At the vdW-DF-cx level, Al12Zn6MnW4V in Pm shows a largest atomic moment of 1.97 μB, a magnetisation of 0.00 T, a size of the spin polarisation at Fermi level of 0.00 % and a lead of parallel spins over the best other order of -36 meV per magnetic atom.
According to r²SCAN, the PdY2Ge6 (221) surface in C2/m has a surface energy of 1.08 J/m2.
At the r²SCAN+rVV10 level, Y8C3N in R-3m shows a formation energy of -0.65 eV/atom.
According to the study of doping limits (r²SCAN+rVV10, against HSE06's band edges), YHoLi2Te4 in P-3m1 has a n-type doping limit below the conduction-band bottom of -0.54 eV and a p-type doping limit above the valence-band top of 0.01 eV.
According to r²SCAN, Ba3Sc2W2O12 in Pn-3m has a volume of 14.0 Å³/atom.
According to the study of a defect (r²SCAN+rVV10, against HSE06's band edges), interstitial H (H_i) in ordered Cd0.25Zn0.75Te in I-42m has a defect's formation energy in mid-gap, under the growth that favours it of 2.19 eV.
At the r²SCAN+rVV10 level, AcSBr in R-3m shows a bulk modulus of 46 GPa.
At the r²SCAN+U level, VMg2O4 in I4_1/amd shows a bulk modulus of 169 GPa.
According to r²SCAN+U, TiVO5H in P2_1/c has a magnetic moment of 0.00 μB/atom.
At the r²SCAN level, Ru3V in P6_3/mmc shows a volume of 13.4 Å³/atom.
At the r²SCAN level, BaPa3N3Te in P4/nmm (remark: the magnetic order is undecided) shows a magnetic moment of 0.00 μB/atom.
At the r²SCAN+rVV10 level, the Sn2Os8Ta3Sc3 (211) surface in Pm-3m shows a surface energy of 3.11 J/m2.
At the r²SCAN+U level, Ti10ScCuO22 in C2/m shows a volume of 11.5 Å³/atom.
According to r²SCAN+rVV10, FeSe in I-4m2 (remark: the magnetic order is undecided) has a magnetic moment of 0.00 μB/atom.
At the r²SCAN level, Al16CuPd6Sc6 in Fm-3m (species: N2) shows an energy given off on taking up N2 of 6.83 eV per molecule and a mass that the first step takes up as N2 of 2.3 %.
According to r²SCAN+rVV10, CsKAgNbS4 in I-4 has a density-of-states mass of the electrons of 0.76 mₑ, a density-of-states mass of the holes of 3.64 mₑ, an electrons' least distance to the next band, among the states near their edge of 0.54 eV, an electron mass in the lightest direction of 0.62 mₑ, an electron mass in the heaviest direction of 0.91 mₑ and a distance from the electrons' edge to the other spin's of 0.00 eV.